Computed values

r²SCAN predicts that Ba₅Rh₃ in No. 193 has an electrons per atom (filled shells, Ba 5p) of 5.9, a band centre from the Fermi level (filled shells, Ba 5p) of -13.90 eV, an electrons per atom (filled shells, Rh 4d) of 9.1 and a band centre from the Fermi level (filled shells, Rh 4d) of -1.64 eV.

r²SCAN+rVV10 gives CuAuTe2 in C2/m an electrons per atom (filled shells, Cu 3d) of 9.7, a band centre from the Fermi level (filled shells, Cu 3d) of -3.18 eV, an electrons per atom (filled shells, Au 5d) of 9.6, a band centre from the Fermi level (filled shells, Au 5d) of -4.15 eV, an electrons per atom (filled shells, Te 5s) of 1.9 and a band centre from the Fermi level (filled shells, Te 5s) of -11.75 eV.

r²SCAN predicts that UCo₆Ge₆ in No. 191 has an electrons per atom (filled shells, U 6d) of 3.3, a band centre from the Fermi level (filled shells, U 6d) of -4.37 eV, an electrons per atom (filled shells, U 5f) of 3.0, a band centre from the Fermi level (filled shells, U 5f) of -1.16 eV, an electrons per atom (filled shells, Co 3d) of 8.0 and a band centre from the Fermi level (filled shells, Co 3d) of -1.86 eV.

r²SCAN gives ScGe in No. 63 an electrons per atom (filled shells, Sc 3d) of 1.9, a band centre from the Fermi level (filled shells, Sc 3d) of -1.83 eV, an electrons per atom (filled shells, Ge 4s) of 1.4, a band centre from the Fermi level (filled shells, Ge 4s) of -8.98 eV, an electrons per atom (filled shells, Ge 4p) of 3.1 and a band centre from the Fermi level (filled shells, Ge 4p) of -3.11 eV.

r²SCAN gives Sc₅IrPt₄ in No. 123 an electrons per atom (filled shells, Sc 3d) of 1.8, a band centre from the Fermi level (filled shells, Sc 3d) of -3.13 eV, an electrons per atom (filled shells, Ir 5d) of 8.1, a band centre from the Fermi level (filled shells, Ir 5d) of -3.12 eV, an electrons per atom (filled shells, Pt 5d) of 9.0 and a band centre from the Fermi level (filled shells, Pt 5d) of -3.85 eV.

r²SCAN predicts that HT-TbTiGe has an electrons per atom (filled shells, Ge 4p) of 3.3 and a band centre from the Fermi level (filled shells, Ge 4p) of -2.34 eV.

r²SCAN gives KPN2 in I-42d an electrons per atom (filled shells, K 3p) of 6.0, a band centre from the valence band top (filled shells, K 3p) of -13.51 eV, an electrons per atom (filled shells, P 3p) of 1.5, a band centre from the valence band top (filled shells, P 3p) of -7.44 eV, an electrons per atom (filled shells, N 2p) of 4.5 and a band centre from the valence band top (filled shells, N 2p) of -3.46 eV.

r²SCAN predicts that CaAl₁₂Si₄O₂₇ in No. 147 has an electrons per atom (filled shells, Al 3p) of 0.7, a band centre from the valence band top (filled shells, Al 3p) of -4.16 eV, an electrons per atom (filled shells, Si 3p) of 0.9, a band centre from the valence band top (filled shells, Si 3p) of -4.93 eV, an electrons per atom (filled shells, O 2p) of 5.2 and a band centre from the valence band top (filled shells, O 2p) of -2.97 eV.

r²SCAN+rVV10 predicts that Rb₂K₃LiI₆ in No. 12 has an electrons per atom (filled shells, Rb 4p) of 6.0, a band centre from the valence band top (filled shells, Rb 4p) of -9.40 eV, an electrons per atom (filled shells, K 3p) of 6.0, a band centre from the valence band top (filled shells, K 3p) of -12.43 eV, an electrons per atom (filled shells, I 5p) of 5.7 and a band centre from the valence band top (filled shells, I 5p) of -0.66 eV.

r²SCAN+rVV10 predicts that Cs4CaCl6 in R-3c has an electrons per atom (filled shells, Cs 5p) of 6.0, a band centre from the valence band top (filled shells, Cs 5p) of -5.83 eV, an electrons per atom (filled shells, Cl 3p) of 5.8 and a band centre from the valence band top (filled shells, Cl 3p) of -0.59 eV.

r²SCAN gives URhGa in No. 189 an electrons per atom (filled shells, U 6d) of 2.7, a band centre from the Fermi level (filled shells, U 6d) of -2.79 eV, an electrons per atom (filled shells, U 5f) of 2.9, a band centre from the Fermi level (filled shells, U 5f) of -0.84 eV, an electrons per atom (filled shells, Rh 4d) of 8.1 and a band centre from the Fermi level (filled shells, Rh 4d) of -3.05 eV.

r²SCAN gives Ag₆Zn₂Ga₃ in No. 166 an electrons per atom (filled shells, Ga 4p) of 2.2 and a band centre from the Fermi level (filled shells, Ga 4p) of -4.02 eV.

r²SCAN+rVV10 predicts that Sr3Ir2Sb3 in Cmcm has an electrons per atom (filled shells, Ir 5d) of 8.4, a band centre from the Fermi level (filled shells, Ir 5d) of -2.38 eV, an electrons per atom (filled shells, Sb 5s) of 1.7, a band centre from the Fermi level (filled shells, Sb 5s) of -9.74 eV, an electrons per atom (filled shells, Sb 5p) of 3.9 and a band centre from the Fermi level (filled shells, Sb 5p) of -3.12 eV.

r²SCAN+rVV10 predicts that EuZrI6 in C2/c has an electrons per atom (filled shells, Eu 5d) of 1.4, an electrons per atom (filled shells, Eu 4f) of 6.9, a band centre from the valence band top (filled shells, Eu 4f) of -0.08 eV, an electrons per atom (filled shells, Zr 4d) of 2.6, an electrons per atom (filled shells, I 5p) of 5.2 and a band centre from the valence band top (filled shells, I 5p) of -3.17 eV.

r²SCAN+U+rVV10 predicts that K₂CeCuCl₈ in No. 2 has an electrons per atom (filled shells, K 3p) of 6.0, a band centre from the valence band top (filled shells, K 3p) of -11.27 eV, an electrons per atom (filled shells, Ce 5d) of 1.9, an electrons per atom (filled shells, Ce 4f) of 1.0, a band centre from the valence band top (filled shells, Ce 4f) of -1.18 eV and an electrons per atom (filled shells, Cu 3d) of 9.3.

r²SCAN+rVV10 predicts that LaTh₃As₄ in No. 65 has an electrons per atom (filled shells, As 4s) of 1.4, a band centre from the Fermi level (filled shells, As 4s) of -10.92 eV, an electrons per atom (filled shells, As 4p) of 3.7 and a band centre from the Fermi level (filled shells, As 4p) of -3.06 eV.

r²SCAN predicts that La₈IrAu₂C in No. 2 has an electrons per atom (filled shells, La 5d) of 2.1, a band centre from the Fermi level (filled shells, La 5d) of -1.60 eV, an electrons per atom (filled shells, La 4f) of 0.2, a band centre from the Fermi level (filled shells, La 4f) of -1.64 eV, an electrons per atom (filled shells, Ir 5d) of 7.9 and a band centre from the Fermi level (filled shells, Ir 5d) of -2.84 eV.

r²SCAN predicts that zeolite ABW-type LiZnAsO₄·H₂O has an electrons per atom (filled shells, As 4p) of 1.2, a band centre from the valence band top (filled shells, As 4p) of -4.45 eV, an electrons per atom (filled shells, O 2p) of 5.1 and a band centre from the valence band top (filled shells, O 2p) of -2.41 eV.

r²SCAN gives NiAuGe₂ in No. 164 an electrons per atom (filled shells, Ni 3d) of 8.9, a band centre from the Fermi level (filled shells, Ni 3d) of -2.40 eV, an electrons per atom (filled shells, Au 5d) of 9.5, a band centre from the Fermi level (filled shells, Au 5d) of -5.23 eV, an electrons per atom (filled shells, Ge 4s) of 1.6 and a band centre from the Fermi level (filled shells, Ge 4s) of -8.80 eV.

r²SCAN+rVV10 predicts that CuAuIn₂Se₄ in No. 121 has an electrons per atom (filled shells, In 5p) of 1.5, an electrons per atom (filled shells, Se 4p) of 4.6 and a band centre from the Fermi level (filled shells, Se 4p) of -3.75 eV.

r²SCAN gives Li₂Y₂Ge₃ in No. 63 an electrons per atom (filled shells, Y 4d) of 2.1, a band centre from the Fermi level (filled shells, Y 4d) of -2.43 eV, an electrons per atom (filled shells, Ge 4s) of 1.4, a band centre from the Fermi level (filled shells, Ge 4s) of -8.73 eV, an electrons per atom (filled shells, Ge 4p) of 3.2 and a band centre from the Fermi level (filled shells, Ge 4p) of -2.63 eV.

r²SCAN+rVV10 gives Au(AsF₆)₂ in No. 2 an electrons per atom (filled shells, F 2p) of 5.5 and a band centre from the valence band top (filled shells, F 2p) of -3.41 eV.

r²SCAN gives LaScRhSi2 in I-4m2 an electrons per atom (filled shells, Rh 4d) of 8.3, a band centre from the Fermi level (filled shells, Rh 4d) of -2.38 eV, an electrons per atom (filled shells, Si 3p) of 3.0 and a band centre from the Fermi level (filled shells, Si 3p) of -2.63 eV.

r²SCAN gives La₆AuZn in No. 139 an electrons per atom (filled shells, Zn 3d) of 9.9 and a band centre from the Fermi level (filled shells, Zn 3d) of -7.22 eV.